Task: estimate the PBE+D3(BJ) result for ordered In0.25Ga0.75Se0.75S0.25 [P3m1].
Answer: wavenumber of the lowest-lying optical phonon at the Brillouin zone centre (negative if imaginary) 21.89 cm^-1

Q: What does MACE-MPA-0 (machine-learned potential) give for MoTiCr2N4 [P2/m]?
A: The wavenumber of the lowest-lying optical phonon at the Brillouin zone centre (negative if imaginary) is -126.7 cm^-1.

Task: estimate the CHGNet 0.3.0 (machine-learned potential) result for ordered Ge0.25Si0.75 [P3m1] (ε_biax = +3% in the (0001) plane, all other strains zero).
Answer: wavenumber of the lowest-lying optical phonon at the Brillouin zone centre (negative if imaginary) 70.19 cm^-1

Q: What does PET-MAD-S 1.6 (machine-learned potential) give for Be3TlPBi2 [P-6m2]?
A: The wavenumber of the lowest-lying optical phonon at the Brillouin zone centre (negative if imaginary) is -236.0 cm^-1.

Q: What does MACE-MPA-0 (machine-learned potential) give for Al3Sc2YN6 [Cm]?
A: The wavenumber of the lowest-lying optical phonon at the Brillouin zone centre (negative if imaginary) is 114.8 cm^-1.

Task: estimate the GGA-PBE result for AuCu3-type Sn3La.
Answer: wavenumber of the lowest-lying optical phonon at the Brillouin zone centre (negative if imaginary) 52.14 cm^-1

Task: estimate the r²SCAN result for stannite Cu2HgSiTe4 [I-42m] (-3.6% biaxial strain in the (001) plane).
Answer: wavenumber of the lowest-lying optical phonon at the Brillouin zone centre (negative if imaginary) 36.36 cm^-1

Task: estimate the PET-OMat-S (machine-learned potential) result for ordered W0.5Mo0.5O3 [P4mm].
Answer: wavenumber of the lowest-lying optical phonon at the Brillouin zone centre (negative if imaginary) -129.7 cm^-1

Q: What does GGA-PBE give for Cu2AgAu [P4/mmm] (remark: doubtful: it relaxed to a cell whose proportions differ from the given one's by over 8%)?
A: The wavenumber of the lowest-lying optical phonon at the Brillouin zone centre (negative if imaginary) is 76.95 cm^-1.

Q: What does PET-OMAD-S (machine-learned potential) give for AlYBN3 [P3m1]?
A: The wavenumber of the lowest-lying optical phonon at the Brillouin zone centre (negative if imaginary) is -152.2 cm^-1.

Task: estimate the MACE-MPA-0 (machine-learned potential) result for rutile SnO2 [P4_2/mnm] (-1.5% uniaxial strain parallel to [001]).
Answer: wavenumber of the lowest-lying optical phonon at the Brillouin zone centre (negative if imaginary) 110.2 cm^-1

Task: estimate the PET-OMat-S (machine-learned potential) result for WO3 [Pm-3m] (ε_biax = +2% in the (001) plane).
Answer: wavenumber of the lowest-lying optical phonon at the Brillouin zone centre (negative if imaginary) -146.0 cm^-1

Q: What does PBE+D3(BJ) give for TaHfSe4 [P2/m]?
A: The wavenumber of the lowest-lying optical phonon at the Brillouin zone centre (negative if imaginary) is 77.38 cm^-1.

Task: estimate the GGA-PBE result for ordered Mg0.8Zn0.2O [I4/mmm].
Answer: wavenumber of the lowest-lying optical phonon at the Brillouin zone centre (negative if imaginary) 130.9 cm^-1

Q: What does PET-OMat-S (machine-learned potential) give for ordered In0.5Al0.5P0.75Sb0.25 [Amm2]?
A: The wavenumber of the lowest-lying optical phonon at the Brillouin zone centre (negative if imaginary) is 38.86 cm^-1.

Q: What does r²SCAN give for ordered Ga0.75Al0.25As [P3m1] ([0001] axis strained by +3.6%, remaining dimensions unchanged)?
A: The wavenumber of the lowest-lying optical phonon at the Brillouin zone centre (negative if imaginary) is 58.40 cm^-1.

Q: What does LDA give for rutile TiO2?
A: The wavenumber of the lowest-lying optical phonon at the Brillouin zone centre (negative if imaginary) is 95.85 cm^-1.

Task: estimate the GGA-PBEsol result for WS2 [P4_2/mnm].
Answer: wavenumber of the lowest-lying optical phonon at the Brillouin zone centre (negative if imaginary) -59.63 cm^-1

Task: estimate the PET-OMat-S (machine-learned potential) result for Pt2YGdSb2 [R3m].
Answer: wavenumber of the lowest-lying optical phonon at the Brillouin zone centre (negative if imaginary) 60.70 cm^-1

Q: What does GGA-PBEsol give for hcp Al ([1-100]–[11-20] shear strain: +4.5%)?
A: The wavenumber of the lowest-lying optical phonon at the Brillouin zone centre (negative if imaginary) is 145.4 cm^-1.

Q: What does r²SCAN give for ordered Cd0.5Zn0.5S [P3m1] (ε_biax = -1.5% in the (0001) plane)?
A: The wavenumber of the lowest-lying optical phonon at the Brillouin zone centre (negative if imaginary) is 28.24 cm^-1, the mean electronic dielectric constant ε∞ is 5.514 and the mean long-wavelength refractive index is 2.348.

Task: estimate the PET-OMat-S (machine-learned potential) result for Al2GaAsSb2 [Imm2].
Answer: wavenumber of the lowest-lying optical phonon at the Brillouin zone centre (negative if imaginary) 64.31 cm^-1

Task: estimate the SevenNet-l3i5 (machine-learned potential) result for TaScO4 [P2_1/c].
Answer: wavenumber of the lowest-lying optical phonon at the Brillouin zone centre (negative if imaginary) 81.33 cm^-1

Task: estimate the LDA result for ordered In0.5GaAl0.5O3 [R3].
Answer: wavenumber of the lowest-lying optical phonon at the Brillouin zone centre (negative if imaginary) 156.9 cm^-1, mean electronic dielectric constant ε∞ 4.149, mean long-wavelength refractive index 2.037 and birefringence (ne − no) -0.029

Q: What does rVV10 give for WTaS4 [P-6m2]?
A: The wavenumber of the lowest-lying optical phonon at the Brillouin zone centre (negative if imaginary) is 20.92 cm^-1.

Q: What does GGA-PBEsol give for an atomically thin sheet of VTe2?
A: The wavenumber of the lowest-lying optical phonon at the Brillouin zone centre (negative if imaginary) is 88.69 cm^-1.

Task: estimate the MACE-MPA-0 (machine-learned potential) result for MgGeNSb [P3m1].
Answer: wavenumber of the lowest-lying optical phonon at the Brillouin zone centre (negative if imaginary) 124.6 cm^-1

Q: What does PBE+D3(BJ) give for ordered MoS0.5SeTe0.5 [P3m1] (ε_biax = -1.6% in the (0001) plane)?
A: The wavenumber of the lowest-lying optical phonon at the Brillouin zone centre (negative if imaginary) is 32.24 cm^-1.

Q: What does r²SCAN give for GaBP2 [P-4m2] (lattice parameters set to AlBP2 values)?
A: The wavenumber of the lowest-lying optical phonon at the Brillouin zone centre (negative if imaginary) is 186.8 cm^-1.

Task: estimate the GGA-PBE result for PtZrSi [F-43m] (lattice parameters set to TiPtSi values).
Answer: wavenumber of the lowest-lying optical phonon at the Brillouin zone centre (negative if imaginary) 254.2 cm^-1, mean electronic dielectric constant ε∞ 15.56, mean long-wavelength refractive index 3.945 and birefringence (ne − no) 0.000

Q: What does MACE-MPA-0 (machine-learned potential) give for ordered W0.5Mo0.5Ni3 [P-6m2]?
A: The wavenumber of the lowest-lying optical phonon at the Brillouin zone centre (negative if imaginary) is 85.04 cm^-1.

Q: What does PBE+D3(BJ) give for LiInPCl [R3m] (at 8 GPa)?
A: The wavenumber of the lowest-lying optical phonon at the Brillouin zone centre (negative if imaginary) is 69.11 cm^-1.